Simulation summary

## Al₅NiSc (P4/mmm, No. 123)
r2SCAN meta-GGA results
net magnetization: 0.00 μ_B/atom

## Ni₉Ba₂B₆ (R3̄c, No. 167)
r2SCAN meta-GGA results
calculated band gap: 0.00 eV

## orthorhombic CuS (Cmcm)
r²SCAN+rVV10 results
photon-energy span of the optically clear window above the lowest-lying plasmon mode: 0.42 eV
bandwidth of hyperbolic dispersion: 1.02 eV
C*_ab: 15
CIE L*: 51
a* (CIE 1976 L*a*b*): -4
b* value: -14

## chalcopyrite CaGeN₂
r2SCAN meta-GGA results
effective mass of electrons: 0.35 m_e

## LiCaCd (Pnma)
DFT (PBEsol) results
net magnetization: 0.00 μ_B/atom

## HgSc₃O (Pm3̄m, No. 221)
phonons alone in r²SCAN, at 300 K results
electron λ_mfp (300 K, r2SCAN): 8.9 nm

## NiBaGeN (P4/nmm, No. 129)
r2SCAN meta-GGA results
crystallographic density D_x: 6.40 g/cc
atomisation energy per atom: 4.38 eV per atom
DOS at the Fermi level: 0.56 per eV per atom

## strontium arsenate (Sr₃(AsO₄)₂) (R3̄m, No. 166)
evGW0 from r²SCAN results
evGW0 direct band gap: 7.73 eV

## α-lithium boron nitride
DD-r²SCANH results
difference between the lowest direct and fundamental band gaps (E_dir − E_g) in DD-r2SCANH: 0.58 eV

## antiperovskite AlLa₃N (Pm3̄m, No. 221)
linear response in r²SCAN results
electron-phonon mass enhancement parameter λ at the r2SCAN level: 0.37

## Ge3(PO4)Cl3 (R3)
r²SCAN+rVV10 results
V/N: 20.8 A^3/atom

## K2OsNCl5 (Pnma)
r²SCAN+rVV10 results
net magnetization: 0.00 μ_B/atom